Within ωB97M-V//r2SCAN+rVV10, the reaction Ga* + 3 F* + 2 Hacac(g) → Ga vacancy + GaF(acac)2(g) + 2 HF(g) at a top Ga atom (originally bonded to 6 F) on hexacoordinate site on the (011̄2) face of GaF₃ (surface area of 2.01 nm² per cell) (remark: r2SCAN+rVV10 missed its lab check on which materials etch) is found to have an overall reaction energy per removed atom of 3.21 eV.
Within r2SCAN+rVV10, the reaction Zr* + 4 F* + 3 SiH4(g) → Zr vacancy + ZrH3F(g) + 3 SiH3F(g) at a top Zr atom (originally bonded to 6 F) on (1̄11) crystal plane of beta-phase ZrF₄, as a surface (surface area of 1.80 nm² per cell) (remark: this method missed its lab check on which materials etch) is found to have an overall reaction energy per removed atom of 6.38 eV.
Within r2SCAN+rVV10, the reaction La* + 3 F* + 3 CH3SH(g) → La vacancy + La(SCH3)3(g) + 3 HF(g) at a top La atom (originally bonded to 9 F) on (0001)-oriented LaF₃ surface (surface area of 1.33 nm² per cell) (remark: this method missed its lab check on which materials etch) is found to have an overall reaction energy per removed atom of 8.99 eV.
The reaction Hf* + 4 F* + 3 CH3OH(g) → Hf vacancy + HfF(OCH3)3(g) + 3 HF(g) at a top Hf atom (originally bonded to 6 F; already out on the surface, 6.3 Å from its lattice site) on fluorine-terminated m-HfO₂(1̄11) with a F surface density of 18.3 nm⁻² (rebuilt surface, 1.31 nm² simulation cell) was studied in RPBE//r2SCAN+rVV10 (remark: r2SCAN+rVV10 missed its lab check on which materials etch; the surface has many rebuilt forms, and lower ones may exist; the surface is metastable, as it has a lower form), where its overall reaction energy per removed atom equals 2.38 eV.
The reaction Al* + 3 F* + 2 CO(g) → Al vacancy + AlF3(CO)2(g) at a top Al atom (originally bonded to 5 F) on α-AlF₃(112̄0) surface (surface area of 1.39 nm² per cell) was studied in rev-vdW-DF2//r2SCAN+rVV10 (remark: not checked against measurements), where its overall reaction energy per removed atom equals 2.54 eV.
The etch reaction SrF2(s) + iPrOH(g) → SrF(OiPr)(g) + HF(g) of bulk SrF2 (space group Fm-3m) was studied in HSE06-D3(BJ)//r2SCAN+rVV10 (remark: only r2SCAN+rVV10 has a lab check's verdict), where its overall reaction energy per removed atom equals 5.24 eV.
The reaction Zr* + 4 F* + HI(g) → Zr vacancy + ZrF3I(g) + HF(g) at a top Zr atom (originally bonded to 6 F) on amorphous-phase ZrF₄ (surface area of 1.39 nm² per cell) was studied in RPBE//r2SCAN+rVV10 (remark: r2SCAN+rVV10 missed its lab check on which materials etch; one site of one small amorphous model), where its overall reaction energy per removed atom equals 1.69 eV.
The etch reaction MgCl2(s) + PF3(g) → MgCl2(PF3)(g) of MgCl₂ (bulk) (space group R-3m) was studied in RPBE//r2SCAN+rVV10 (remark: only r2SCAN+rVV10 has a lab check's verdict), where its overall reaction energy per removed atom equals 1.44 eV.
Within RPBE//r2SCAN+rVV10, the etch reaction GeO2(s) + 4 Hhfac(g) → Ge(hfac)4(g) + 2 H2O(g) of GeO₂ (bulk) (space group P42/mnm) (remark: only r2SCAN+rVV10 has a lab check's verdict) is found to have an overall reaction energy per removed atom of 1.93 eV.
Within ωB97M-V//r2SCAN+rVV10, the etch reaction InF3(s) + H2O(g) → InF2(OH)(g) + HF(g) of InF₃ (bulk) (space group R-3c) (remark: only r2SCAN+rVV10 has a lab check's verdict) is found to have an overall reaction energy per removed atom of 3.74 eV.
The reaction Ga* + 3 HCl(g) + NMe3(g) → Ga vacancy holding 3 H + GaCl3(NMe3)(g) at a top Ga atom (originally bonded to 3 O) on bare β-Ga2O3(010) (1.37 nm² cell) was studied in rev-vdW-DF2//r2SCAN+rVV10 (remark: not checked against measurements; the surface is metastable, as it has a lower form), where its overall reaction energy per removed atom equals -5.28 eV.
Within HSE06-D3(BJ)//r2SCAN+rVV10, the reaction Sn* + 4 F* + 3 Si(CH3)3(OCH3)(g) → Sn vacancy + SnF(OCH3)3(g) + 3 SiF(CH3)3(g) at a top Sn atom (originally bonded to 5 O and 1 F) on SnO₂(110) (rutile, fluorinated, F coverage 9.3 nm⁻²) (surface area of 1.29 nm² per cell) (remark: r2SCAN+rVV10 missed its lab check on which materials etch; sensitive to the slab's thickness; the last uptake includes an O atom's return to its site) is found to have an overall reaction energy per removed atom of 4.97 eV.
The etch reaction BaF2(s) + 2 HNMe2(g) → Ba(NMe2)2(g) + 2 HF(g) of bulk BaF2 (space group Fm-3m) was studied in RPBE//r2SCAN+rVV10 (remark: only r2SCAN+rVV10 has a lab check's verdict), where its overall reaction energy per removed atom equals 6.21 eV.
Within rev-vdW-DF2//r2SCAN+rVV10, the reaction Ni* + 2 HCl(g) + CO(g) → NiCl2(CO)(g) + H2(g) at the added Ni atom (originally bonded to 3 Ni) on Ni(111) with an adatom (1.30 nm² cell) (remark: not checked against measurements; another spin state is close in energy) is found to have an overall reaction energy per removed atom of -0.57 eV.
The reaction Cd* + 2 F* + 2 HCOOH(g) → Cd vacancy + Cd(HCOO)2(g) + 2 HF(g) at a top Cd atom (originally bonded to 7 F) on CdF2(111) (1.50 nm² cell) was studied in ωB97M-V//r2SCAN+rVV10 (remark: r2SCAN+rVV10 missed its lab check on which materials etch), where its overall reaction energy per removed atom equals 3.88 eV.
The etch reaction PbF2(s) + 2 NH3(g) → PbF2(NH3)2(g) of PbF₂ (bulk) (space group Fm-3m) was studied in RPBE//r2SCAN+rVV10 (remark: only r2SCAN+rVV10 has a lab check's verdict), where its overall reaction energy per removed atom equals 0.39 eV.